Calculated properties

clean W(110) surface, reaction AlMe3 → C3H8Al* + H* (by C-H scission; AlMe3 = trimethylaluminium) at a full inhibitor layer of butanethiol (bound by BuSH → C4H9S* + ½ H2; 6.1 per nm²), in-plane cell area 1.48 nm²
functional: optB88-vdW//r2SCAN+rVV10
remark: not checked against measurements; the inhibitors move aside, over an unknown barrier
reaction energy from the separated reactants to the adsorbed products: 1.33 eV

a-WO$_{3}$ surface (4.1 OH nm⁻²) representing the native oxide of tungsten, reaction C6H11* + H2O → C6H12O + H* at a full inhibitor layer of 3-hexyne (bound by hexyne + H* → C6H11*; 2.7 per nm²), in-plane cell area 1.46 nm²
functional: ωB97M-V//r2SCAN+rVV10
remark: r2SCAN+rVV10 missed its lab check on layers' densities and losses; one patch of a glass that a learned potential made
reaction energy from the separated reactants to the adsorbed products: 0.04 eV
overall energy change of reaction from isolated reactants to isolated products: 0.48 eV
gaseous product desorption energy: 0.44 eV